Calculated properties

isolated W adatom on Pt(111) at an A step (square microfacet) by r2SCAN+rVV10 (remark: the adatom is metastable, as it's lower once it enters or rearranges the surface; the slab's magnetism may be an artefact) → energy at the lower step edge relative to the terrace -1.626 eV
amorphous SiO2 (densified), one N2 molecule, at one cell's limiting aperture, a ring window of 9 Si and 9 O atoms, centered 2.12 Å from the closest atom of the undeformed glass, nearest contact N–O 2.42 Å by r2SCAN+rVV10 (remark: not checked against measurements; the glass is a bond-switching model) → bottleneck energy of the easiest permeation path through the glass, relative to the permeant in vacuum 2.02 eV, migration energy Em (deepest site to the peak of the lowest-barrier path across the glass) 1.99 eV, zero-point energy (ZPE) correction to the energy barrier for permeation 0.07 eV
Si(100)-(2×1) slab fully Cl-capped at the dimers, one Cl per dimer atom, etch step (*Si)2GeCl2 + HCl(g) → (*Si)GeCl3 + *SiH (HCl breaking the Ge-Si back bond; once the site has reacted with 1 Cl2; Ge in place of the reacting Si atom), A = 1.18 nm² per surface cell by transition-state theory on r2SCAN+rVV10 (remark: this method missed its lab check on barriers; a lower path may exist; includes the strain of a crowded layer) → log10 of the pseudo-first-order rate constant in s⁻¹ per free site, from the gas at 1 Torr and 25 °C -20.4, log10 of the pseudo-first-order rate constant in s⁻¹ per free site, from the gas at 1 Torr and 250 °C -10.6, log10 of the pseudo-first-order rate constant in s⁻¹ per free site, from the gas at 1 Torr and 600 °C -5.3, log10 k (k in s⁻¹) at 25 °C, starting from the adsorbed state -15.6, log10 k (k in s⁻¹) at 250 °C, starting from the adsorbed state -4.3, log10 k (k in s⁻¹) at 600 °C, starting from the adsorbed state 1.8
reaction WO(NH2)2(g) + e⁻ → W(NH2)2⁻(g) + O(g) by r2SCAN-D4//ωB97X-D3(BJ) (remark: not checked against measurements) → thermochemical reaction threshold ΔE(0 K) 7.64 eV
C14 Be2W, cell and coordinates from the r²SCAN meta-GGA by r2SCAN with spin–orbit coupling → ρ₀λ product along a (constant mean free path approximation) 26.5 ×10⁻¹⁶ Ω m², c-axis ρ₀λ figure of merit in the constant-mean-free-path approximation 16.7 ×10⁻¹⁶ Ω m², resistivity-mean free path product ρλ in the constant-λ approximation (from the orientationally averaged conductivity) 22.2 ×10⁻¹⁶ Ω m²
AlH2I* → AlH2* + I* on Cu(111) by r2SCAN+rVV10//rev-vdW-DF2 (remark: this method puts whole depositions too far uphill) → energy of reaction with all species adsorbed separately 0.00 eV
Pca2₁ HfO2 with La on 6.25% and Mo on 3.12% of the cation sites, σ = 0, one Hf29La2MoO64 SQS supercell, coherent polarization reversal with polar/spacer layer exchange by r2SCAN (remark: not checked against measurements) → ΔE between final and initial polarization states, E_final − E_initial, with dopants kept on their original sites 5.4 meV per formula unit, spontaneous polarization Ps (half the switched charge along c) 49.6 μC/cm2
Sc4NCl6 in Pbam, r2SCAN structure, axes c < a < b by HSE06 + Boltzmann transport with a constant mean free path (remark: the same calculation in r2SCAN missed its lab check; so anisotropic that a polycrystal's value can lie far from the mean; numerically unsure, as it hardly conducts in one direction) → Hall carrier density at 295 K from the absolute value of the average Hall coefficient 0.383 ×10²² cm⁻³
amorphous HfO2 with 6.7 OH per nm², inhibitor layer of hexafluoroacetylacetone (enol) (bound by Hhfac + OH* → C5HO2F6* + H2O), 1.19 nm² cell, 0.8 molecules per nm² by r2SCAN+rVV10 (remark: one patch of a glass that a learned potential made) → projected vdW area of the molecules per unit surface area, overlaps counted once 0.32, largest gap diameter 6.4 Å, mean h_top of the molecules, measured from the surface 2.9 Å
the gas-phase dissociative electron attachment e⁻ + AlMe(NMe2)2 → AlMe(NMe2) + NMe2⁻ by B2GP-PLYP-D3(BJ)//ωB97X-D3(BJ) (remark: not checked against measurements) → thermochemical reaction threshold ΔE(0 K) 3.45 eV
Ag substituting for Ti at the (011) twin boundary in C54 TiSi2, coverage of 3.53 solute atoms per nm², with c the longest axis and a the shortest by PBEsol + Landauer transport (remark: the same calculation in r2SCAN missed its lab check on pure metals' clean boundaries; may not be converged) → segregation-induced change in GB specific resistance 2.96 fΩ m², AR 3.75 fΩ m², average reflection probability R 69.6 %, Landauer conductance per unit cross-sectional area 0.1858 ×10¹⁵ S/m²
elementary step AlI3* + NiCl2* → AlClI3* + NiCl* on Al/Ni-terminated NiAl(110) by RPBE//rev-vdW-DF2 (remark: close to its periodic image, so may depend on the cell's size; only an estimate, as no saddle converged; further bonds break past the saddle) → activation energy Ea (reference: reactants adsorbed separately) 0.83 eV